First-principles data

1. Ca4IrO6 [R-3c], Sb substituting for Ca (8-fold site), 1 in 16: PET-OMat-S (machine-learned potential) ΔE$_{sub}$ 4.2 eV
2. UFe8Al4 [C2/m, No. 12], Sn substitutional on Al, 1 of 8 replaced: PBEsol (remark: doubtful) electronic DOS in a window of about ±0.4 eV centered on the Fermi energy 1.119 states/eV per atom, near-E$_F$ spin polarization -24.15 %, net spin magnetization integrated over the cell 22.73 μB, largest local spin magnetic moment μ$_{spin}$ 1.788 μB
3. cubic PdGa [P2$_1$3], tin substituting for gallium, substituted fraction x = 1/16: HSE06 electronic DOS in a window of about ±0.4 eV centered on the Fermi energy 0.203 states/eV per atom
4. chalcopyrite ZnSnSb$_2$, vanadium substituting for tin, substituted fraction x = 1/8: r²SCAN (remark: doubtful: the k-mesh, or the interpolation on it, may be too coarse) lattice parameter a 6.316 Å, unit cell dimension c 12.52 Å
5. monoclinic NiVO$_4$ (001) [C2/m], 12.0 Å thick layer: HSE06 (remark: doubtful: this k-mesh is coarse for a metal) work function φ 6.7 eV
6. tetragonal PbGe$_3$Te$_{12}$ [I4/mmm]: SG4 (remark: doubtful: the cell and its end members may not have kept one structure) ΔE$_{mix}$ vs. P4/mmm PbTe$_3$ and P4/mmm GeTe$_3$ -1.439 meV per atom
7. hexagonal BaIr (11$\bar{2}$0) [P6$_3$/mmc], 7.9 Å thick layer: WC (remark: doubtful) electronic DOS in a window of about ±0.2 eV centered on the Fermi energy 0.575 states/eV per atom
8. tetragonal In$_2$GaAsSb$_2$ (100) [I$\bar{4}$m2], 8.8 Å thick layer: r²SCAN ionisation energy 4.8 eV
9. Nb$_2$Mo$_3$Se$_{10}$, tungsten substituting for niobium (site 2 of 2) in a sheet, substituted fraction x = 1/4: HSE06 work function φ 5.6 eV
10. hexagonal Zr$_2$ZnN [P6$_3$/mmc], boron substituting for nitrogen, B doping level: 25%: r²SCAN lattice parameter a 3.306 Å, unit cell dimension c 14.14 Å, mean distance between the dopant and its 6 nearest neighbours 2.345 Å, volume change per atom 2.641 %
11. AuCu3-type UIr$_3$ (111), 11.6 Å thick layer: LDA+SOC γ$_{surf}$ 2.5 J/m^2
12. tetragonal LaTiSnO$_6$ [I$\bar{4}$]: PBEsol enthalpy of formation -2.4 eV atom⁻¹
13. Rb, film with its surfaces parallel to the (001) planes, ≈11-Å-thick layer: HSE06 (remark: doubtful: this k-mesh is coarse for a metal) work function φ 1.9 eV
14. tetragonal Sc$_5$Ir$_4$Pd [P4/mmm]: r2SCAN-L (remark: doubtful: it includes the strain energy of another functional's geometry) enthalpy of formation -1.1 eV atom⁻¹
15. orthorhombic VMo [Pmmn]: HISS calculated band-gap energy 0.0 eV
16. monoclinic Li$_2$CoGeS$_4$ [Pc], tellurium substituting for sulfur (site 1 of 4), substituted fraction x = 1/16: r2SCAN50 calculated widest band gap in the vicinity of the Fermi level 5.482 eV, calculated E$_{LUMO}$ − E$_{HOMO}$ 5.482 eV, net spin magnetization integrated over the cell 12 μB, largest local spin magnetic moment μ$_{spin}$ 2.754 μB
17. tetragonal ordered Mg$_{0.2}$Hg$_{0.8}$Se [I$\bar{4}$m2]: PET-MAD-S 1.6+D3(BJ) (machine-learned potential) single-crystal elastic constant C44 19.83 GPa, isotropic Poisson ratio (VRH) 0.380, isotropic aggregate V$_P$ 3.034 km/s, transverse elastic wave velocity in the polycrystal 1.337 km/s, θ$_D$^el 146.9 K
18. tetragonal NaLi$_2$AgI$_4$ [I$\bar{4}$2m]: PET-MAD-S 1.6+D3(BJ) (machine-learned potential) single-crystal elastic constant C44 2.12 GPa, isotropic Poisson ratio (VRH) 0.450, isotropic aggregate V$_P$ 2.272 km/s, transverse elastic wave velocity in the polycrystal 0.686 km/s, θ$_D$^el 71.35 K
19. hexagonal Ca$_3$Pd$_2$In$_3$Ge (10$\bar{1}$0) [P$\bar{6}$2m], 6.6 Å thick layer: r²SCAN work function φ 2.9 eV
20. Li2CO3 [P63/mcm], neutral C vacancy, 36-atom cell, from the pure elements: HSE06 defect formation energy 6.5 eV
21. tetragonal Al$_2$SiS [I$\bar{4}$2d]: r²SCAN K$_0$ 72 GPa
22. V6SnGe [Pm-3]: LDA electronic DOS in a window of about ±0.4 eV centered on the Fermi energy 1.362 states/eV per atom
23. orthorhombic NbPdSi [Pnma]: TM electronic DOS in a window of about ±0.4 eV centered on the Fermi energy 0.563 states/eV per atom
24. orthorhombic ScCoH$_3$ [Cmcm], neutral hydrogen vacancy (4-fold site), relative to the pure elements, supercell of 40 atoms: HSE06 (remark: doubtful: it includes the strain energy of another functional's geometry) defect formation energy 0.9 eV
25. monoclinic SiO$_2$ [C2/c], vanadium substituting for silicon (site 1 of 2), V doping level: 8.33%: PBEsol calculated E$_{LUMO}$ − E$_{HOMO}$ 0.133 eV
26. tetragonal Na$_2$SrCoO$_4$ (100) [I$\bar{4}$], 11.4 Å thick layer: r²SCAN largest local spin magnetic moment μ$_{spin}$ 2.078 μB
27. trigonal Ta$_2$N [P$\bar{3}$1m], lead substituting for tantalum, substituted fraction x = 1/18: r²SCAN lattice parameter a 5.345 Å, unit cell dimension c 4.936 Å, mean distance between the dopant and its 3 nearest neighbours 2.447 Å, volume change per atom 2.209 %
28. cubic V$_6$WSi [Pm$\bar{3}$], neutral silicon vacancy, calculated in a cell of 32 atoms: PBEsol electronic DOS in a window of about ±0.4 eV centered on the Fermi energy 1.088 states/eV per atom
29. rhombohedral Fe$_3$Co$_2$Ni$_2$ [R3m], palladium substituting for nickel (site 2 of 2), Pd doping level: 25%: r²SCAN electronic DOS in a window of about ±0.4 eV centered on the Fermi energy 0.925 states/eV per atom, near-E$_F$ spin polarization -70.70 %, net spin magnetization integrated over the cell 26.81 μB, largest local spin magnetic moment μ$_{spin}$ 2.964 μB
30. cubic La$_6$Al$_2$NO [Fm$\bar{3}$m], lead substituting for aluminum, substituted fraction x = 1/8: BEEF-vdW electronic DOS in a window of about ±0.4 eV centered on the Fermi energy 0.646 states/eV per atom
31. monoclinic TaMo$_3$S$_4$Se$_4$ [Pm], two-dimensional structure, thickness 1 layer: BEEF-vdW (remark: doubtful) work function φ 5.7 eV
32. tetragonal ZrPd$_2$Al$_5$ (100) [I4/mmm], 4.1 Å thick layer: HSE06 work function φ 4.3 eV